DFT results

Formula	Symmetry	Case	expt.	Method	Remark	Result
AlBAs2	C2/m, No. 12	-	-	DFT (LDA)	doubtful: it includes the strain energy of another functional's geometry	E_f 0.04 eV per atom
Ru2PtAgAl	I4mm, No. 107	-	-	SevenNet-l3i5 (machine-learned potential)	-	E_f -0.08 eV per atom
Gd2Ru3Sn9	Cmcm, No. 63	-	-	PBE+U	-	E_f -0.21 eV per atom
ordered In0.25Ga0.25Al0.5N	P-42m, No. 111	-1.6% uniaxial deformation along [001]	-	DFT-PBEsol	-	average transverse strain 0.589 %
scheelite-type zirconium germanate	-	-	a = 4.87, c = 10.57 Å (scheelite type)	DFT-PBE	-	unit cell dimension a 4.913 Å; unit-cell edge length c 10.68 Å; density 5.873 g/cm^3; average nearest-neighbor distance ⟨dNN⟩ 1.862 Å
tungsten sulfoselenide (WSeS)	-	sheet	-	DFT-PBE	-	computed E_gap 1.66 eV
RhCo	P4/mmm, No. 123	-	-	DFT-PBE	-	volume per atom 12.7 Å3/atom
Cs3CoBr5	I4/mcm, No. 140	(001) biaxial strain, ε = +2%	-	DFT-PBE	doubtful	computed E_gap 0.84 eV
ordered Sn0.2Ge0.8Se0.2Te0.8	Cm, No. 8	(100) biaxial strain, ε = -1%	-	r2SCAN+rVV10	-	CBM effective mass 0.20 m0
Sn3SO6	-	sheet	-	DFT-PBEsol	-	average nearest-neighbor distance ⟨dNN⟩ 1.856 Å; vertical distance between the top and bottom atoms 6.521 Å; unit cell dimension a 5.524 Å; length of lattice vector b 6.970 Å; avg. 1NN shell distance (Sn site) 2.395 Å
InAl2P2Sb	P3m1	on the lattice of InAl2P2As	-	DFT-PBE	-	computed E_gap 0.63 eV
ordered Hf0.125Ti0.875Si	Pm, No. 6	-0.5% uniaxial deformation along [010]	-	DFT-PBEsol	-	N(E) within ~0.4 eV of EF 0.389 states/eV per atom; E_strained − E_unstrained 0.295 meV atom⁻¹; stress along the uniaxial loading direction (positive for tension) -1.046 GPa
delafossite CuRhO2	R-3m	+0.8% uniaxial strain along [1-100]	-	GLLB-SC	doubtful	CBM effective mass 0.57 m0
TlAu3S2	C2/m, No. 12	-	-	HSE06@PBE	-	computed minimum direct band gap 1.391 eV
CoNiAl	I4mm	+3% uniaxial strain along [110], other dimensions held	-	DFT-PBE	-	computed E_gap 0.00 eV
rock-salt LiBr	Fm-3m	at 1 GPa	-	DFT-PBE	doubtful	harmonic average of the effective mass of holes over crystal directions 1.057 m0
VCoNiSi3	R3m	+3.6% uniaxial strain along [0001]	-	DFT-PBEsol	-	computed E_gap 0.00 eV
Rb2FBr	P4/mbm	+0.5% uniaxial strain along [100]	-	DFT-r2SCAN	-	E_strained − E_unstrained 0.063 meV atom⁻¹; stress along the uniaxial loading direction (positive for tension) 0.135 GPa
Ni2In3	P-3m1	+2% biaxial strain in the (0001) plane, other dimensions held	-	DFT (LDA)	-	N(E) within ~0.2 eV of EF 0.355 states/eV per atom; avg. in-plane stress (+ = tension) 4.974 GPa
NbWS3Se	P3m1	+1.2% biaxial strain in the (0001) plane	-	PBE+D3(BJ)	-	strain perpendicular to the (0001) plane -0.360 %
FeSbS2Te2	P-6m2, No. 187	-	-	DFT-PBEsol	-	computed E_gap 0.00 eV
Li2AuAgSn2	P-6m2	+2% biaxial strain in the (0001) plane, other dimensions held	-	DFT-PBE	-	computed E_gap 0.00 eV
OsFeNi6	C2/m	+3% biaxial strain in the (001) plane	-	DFT-r2SCAN	-	computed E_gap 0.00 eV
Hf2ZrTiO8	C222	+1.2% biaxial strain in the (001) plane	-	DFT-PBEsol	-	maximum distance from Zr to its first-shell neighbors 2.105 Å; strain perpendicular to the (001) plane -1.470 %